amorphous In-Ga-Zn oxide (In:Ga:Zn = 2:1:2), O atom (bonded to 1 In, 1 Ga and 1 Zn; 3.25 Å from the defect) at interstitial H (charge +1; as a hydroxyl; nearest metals In at 2.6 Å, Zn at 2.7 Å, In at 2.7 Å, In at 2.7 Å and In at 2.8 Å) by HSE06 on r2SCAN geometries (remark: such values missed their lab check; a learned potential made the glass) -> ¹⁷O C_Q -3.46 MHz
amorphous Ga-Zn-O with Ga:Zn = 5:1, O atom (bonded to 2 Ga and 1 Zn; 2.88 Å from the defect) at interstitial H (charge -1; as H on metal; nearest metals Ga at 1.5 Å, Ga at 2.0 Å, Ga at 3.2 Å, Zn at 3.3 Å and Ga at 3.6 Å) by HSE06 on r2SCAN geometries (remark: such values missed their lab check; a learned potential made the glass; usually not the lowest form at this charge; includes a lasting rearrangement of the glass) -> ¹⁷O C_Q 4.53 MHz
amorphous InGaZnO_x (In/Ga/Zn molar ratio 3/1/2), O atom (bonded to 2 In and 2 Ga; 3.55 Å from the defect) at an O vacancy (charge +2; the missing O was bonded to 1 In, 1 Ga and 2 Zn; nearest metals Zn at 2.6 Å, Zn at 2.9 Å, Ga at 3.1 Å, In at 3.1 Å and In at 3.4 Å) by r2SCAN (remark: such values missed their lab check; a learned potential made the glass; includes a lasting rearrangement of the glass) -> ¹⁷O C_Q 3.29 MHz, asymmetry parameter η of the electric field gradient tensor 0.62
reduced-density amorphous InGaZnO₄ (ρ = 5.24 g cm⁻³), O atom (bonded to 1 Ga and 2 Zn at 1.88 to 2.01 Å), sample 2, generated by quenching, no defect introduced by HSE06 on r2SCAN geometries (remark: such values missed their lab check; a learned potential made the glass) -> ¹⁷O C_Q 3.27 MHz
amorphous InGaZnO_x (In/Ga/Zn molar ratio 2/1/1), O atom (bonded to 2 In and 1 Ga; 3.13 Å from the defect) at an O vacancy (charge 0; the missing O was bonded to 1 In and 2 Ga; nearest metals In at 1.5 Å, Ga at 1.7 Å, Ga at 2.8 Å, Zn at 3.2 Å and Zn at 3.3 Å) by HSE06 on r2SCAN geometries (remark: such values missed their lab check; a learned potential made the glass) -> ¹⁷O C_Q 6.13 MHz
amorphous InGaZnO_x (In/Ga/Zn molar ratio 4/2/3), O atom (bonded to 2 Ga and 1 Zn at 1.81 to 1.95 Å), sample 1, generated by quenching, no defect introduced by HSE06 on r2SCAN geometries (remark: such values missed their lab check; a learned potential made the glass) -> ¹⁷O C_Q 4.45 MHz
amorphous InGaZnO_x (In/Ga/Zn molar ratio 2/2/1), O atom (bonded to 2 Ga and 1 Zn at 1.82 to 1.97 Å), sample 2, generated by quenching, no defect introduced by LAK on r2SCAN geometries (remark: such values missed their lab check; a learned potential made the glass) -> ¹⁷O C_Q 4.84 MHz
amorphous In₂O₃, O atom (bonded to 4 In; 3.20 Å from the defect) at an O vacancy holding one H (charge +1; as H on metal; the missing O was bonded to 4 In; nearest metals In at 1.8 Å, In at 2.6 Å, In at 2.6 Å, In at 3.6 Å and In at 3.6 Å) by LAK on r2SCAN geometries (remark: such values missed their lab check; a learned potential made the glass; includes a lasting rearrangement of the glass) -> ¹⁷O C_Q 1.77 MHz
amorphous InGaZnO_x (In/Ga/Zn molar ratio 5/1/3), O atom (bonded to 1 In, 1 Ga and 2 Zn; 2.66 Å from the defect) at an O vacancy holding one H (charge +1; as H on metal; the missing O was bonded to 2 In, 1 Ga and 1 Zn; nearest metals Ga at 2.0 Å, In at 2.3 Å, In at 2.5 Å, Zn at 2.5 Å and In at 3.4 Å) by r2SCAN (remark: such values missed their lab check; a learned potential made the glass) -> ¹⁷O C_Q -2.57 MHz, asymmetry parameter η of the electric field gradient tensor 0.23
amorphous In-Ga-O with In:Ga = 1:5, O atom (of a hydroxyl; neighbours Ga at 2.00 Å (which has 4 O), In at 2.05 Å (6 O); H at 0.979 Å; 0.98 Å from the defect) at interstitial H (charge -1; as a hydroxyl; nearest metals Ga at 2.5 Å, In at 2.6 Å, Ga at 2.7 Å, Ga at 3.0 Å and Ga at 3.1 Å) by r2SCAN (remark: such values missed their lab check; a learned potential made the glass; metals trap two of the electrons, and in HSE06 such forms are almost never as stable as charge +1; the sign means little, as η is near 1) -> ¹⁷O C_Q -6.09 MHz, asymmetry parameter η of the electric field gradient tensor 0.99
amorphous In-Zn oxide (In:Zn = 1:1), O atom (bonded to 2 In and 1 Zn; 3.06 Å from the defect) at interstitial H (charge +1; as a hydroxyl; nearest metals In at 2.5 Å, In at 2.6 Å, In at 2.9 Å, In at 3.2 Å and Zn at 3.2 Å) by LAK on r2SCAN geometries (remark: such values missed their lab check; a learned potential made the glass; includes a lasting rearrangement of the glass) -> ¹⁷O C_Q -2.49 MHz
amorphous InGaZnO_x (In/Ga/Zn molar ratio 1/3/6), O atom (bonded to 1 Ga and 3 Zn at 1.92 to 2.05 Å), sample 1, generated by quenching, no defect introduced by r2SCAN (remark: such values missed their lab check; a learned potential made the glass; the sign means little, as η is near 1) -> ¹⁷O C_Q -1.69 MHz, asymmetry parameter η of the electric field gradient tensor 0.99
amorphous InGaZnO_x (In/Ga/Zn molar ratio 1/1/2), O atom (bonded to 1 Ga and 2 Zn; 2.48 Å from the defect) at interstitial H (charge -1; as H on metal; nearest metals Ga at 1.7 Å, In at 1.9 Å, Zn at 2.7 Å, In at 3.1 Å and Zn at 3.2 Å) by HSE06 on r2SCAN geometries (remark: such values missed their lab check; a learned potential made the glass; usually not the lowest form at this charge) -> ¹⁷O C_Q 5.27 MHz
amorphous Ga₂O₃, O atom (bonded to 3 Ga; 3.84 Å from the defect) at an O vacancy (charge 0; the missing O was bonded to 3 Ga; nearest metals Ga at 1.5 Å, Ga at 1.7 Å, Ga at 2.2 Å, Ga at 3.3 Å and Ga at 3.5 Å) by HSE06 on r2SCAN geometries (remark: such values missed their lab check; a learned potential made the glass) -> ¹⁷O C_Q 5.56 MHz
amorphous InGaZnO_x (In/Ga/Zn molar ratio 1/3/2), O atom (of a hydroxyl; neighbours Ga at 1.86 Å (which has 4 O), In at 2.13 Å (5 O); H at 0.973 Å; 0.97 Å from the defect) at interstitial H (charge +1; as a hydroxyl; nearest metals Ga at 2.3 Å, Zn at 2.7 Å, In at 2.7 Å, Ga at 2.9 Å and In at 2.9 Å) by HSE06 on r2SCAN geometries (remark: such values missed their lab check; a learned potential made the glass) -> ¹⁷O C_Q 7.34 MHz, asymmetry parameter η of the electric field gradient tensor 0.73
amorphous In-Ga-Zn oxide (In:Ga:Zn = 5:1:6), O atom (bonded to 2 In and 2 Zn; to 1 In and 2 Zn without the defect; 2.96 Å from the defect) at an O vacancy holding two H (charge 0; as two H on metals; the missing O was bonded to 2 In and 1 Ga; nearest metals Ga at 1.8 Å, In at 2.1 Å, Zn at 3.0 Å, In at 3.2 Å and Zn at 3.4 Å) by LAK on r2SCAN geometries (remark: such values missed their lab check; a learned potential made the glass; includes a lasting rearrangement of the glass) -> ¹⁷O C_Q -2.49 MHz
amorphous In-Ga-Zn oxide (In:Ga:Zn = 1:1:4), O atom (bonded to 4 Zn; to 3 Zn without the defect; 3.12 Å from the defect) at an O vacancy holding two H (charge +2; as one H on metal and a hydroxyl; the missing O was bonded to 4 Zn; nearest metals Zn at 2.0 Å, Zn at 2.3 Å, Zn at 2.3 Å, Zn at 2.3 Å and Zn at 3.5 Å) by r2SCAN (remark: such values missed their lab check; a learned potential made the glass) -> ¹⁷O C_Q -3.95 MHz, asymmetry parameter η of the electric field gradient tensor 0.76
amorphous InGaZnO_x (In/Ga/Zn molar ratio 3/2/1), O atom (bonded to 2 In, 1 Ga and 1 Zn; 2.54 Å from the defect) at an O vacancy (charge 0; the missing O was bonded to 3 In and 1 Ga; nearest metals In at 1.4 Å, Ga at 2.1 Å, In at 2.3 Å, In at 2.6 Å and Zn at 3.3 Å) by LAK on r2SCAN geometries (remark: such values missed their lab check; a learned potential made the glass; it may ionize in a larger cell) -> ¹⁷O C_Q 4.26 MHz
amorphous Ga-Zn-O with Ga:Zn = 1:2, O atom (bonded to 4 Zn; 2.89 Å from the defect) at an O vacancy holding two H (charge 0; as two H on metals; the missing O was bonded to 1 Ga and 3 Zn; nearest metals Zn at 1.6 Å, Ga at 1.9 Å, Zn at 1.9 Å, Zn at 3.0 Å and Zn at 3.2 Å) by r2SCAN (remark: such values missed their lab check; a learned potential made the glass) -> ¹⁷O C_Q 2.48 MHz, asymmetry parameter η of the electric field gradient tensor 0.31
amorphous In-Zn-O with In:Zn = 1:3, O atom (bonded to 4 Zn; 3.51 Å from the defect) at an O vacancy (charge 0; the missing O was bonded to 1 In and 3 Zn; nearest metals Zn at 1.6 Å, Zn at 1.8 Å, In at 1.9 Å, Zn at 3.1 Å and Zn at 3.2 Å) by HSE06 on r2SCAN geometries (remark: such values missed their lab check; a learned potential made the glass; it may ionize in a larger cell) -> ¹⁷O C_Q -3.31 MHz
amorphous In-Ga-O with In:Ga = 2:1, O atom (bonded to 2 In and 1 Ga; 2.75 Å from the defect) at an O vacancy holding one H (charge -1; as H on metal; the missing O was bonded to 2 In and 1 Ga; nearest metals In at 1.8 Å, In at 2.2 Å, Ga at 2.9 Å, Ga at 3.2 Å and Ga at 3.2 Å) by HSE06 on r2SCAN geometries (remark: such values missed their lab check; a learned potential made the glass; it may ionize in a larger cell; metals trap two of the electrons, and in HSE06 such forms are almost never as stable as charge +1) -> ¹⁷O C_Q 4.30 MHz
amorphous Ga-Zn-O with Ga:Zn = 1:1, O atom (bonded to 2 Ga and 1 Zn; to 1 Ga and 2 Zn without the defect; 1.85 Å from the defect) at an O vacancy (charge 0; the missing O was bonded to 2 Ga and 1 Zn; nearest metals Ga at 1.4 Å, Zn at 1.8 Å, Ga at 2.1 Å, Ga at 3.3 Å and Zn at 3.3 Å) by HSE06 on r2SCAN geometries (remark: such values missed their lab check; a learned potential made the glass) -> ¹⁷O C_Q 4.17 MHz
amorphous In-Ga-Zn oxide (In:Ga:Zn = 4:1:1), O atom (bonded to 1 In, 1 Ga and 1 Zn; 3.31 Å from the defect) at an O vacancy (charge +2; the missing O was bonded to 3 In and 1 Ga; nearest metals Ga at 1.6 Å, In at 2.1 Å, In at 2.5 Å, In at 2.8 Å and In at 3.3 Å) by LAK on r2SCAN geometries (remark: such values missed their lab check; a learned potential made the glass) -> ¹⁷O C_Q 3.51 MHz
amorphous InGaZnO_x (In/Ga/Zn molar ratio 2/1/3), O atom (bonded to 1 In and 3 Zn; 2.69 Å from the defect) at an O vacancy holding one H (charge -1; as H on metal; the missing O was bonded to 2 In and 2 Zn; nearest metals Zn at 1.9 Å, In at 1.9 Å, Zn at 2.3 Å, In at 2.6 Å and Zn at 3.7 Å) by HSE06 on r2SCAN geometries (remark: such values missed their lab check; a learned potential made the glass; it may ionize in a larger cell; metals trap two of the electrons, and in HSE06 such forms are almost never as stable as charge +1) -> ¹⁷O C_Q -2.14 MHz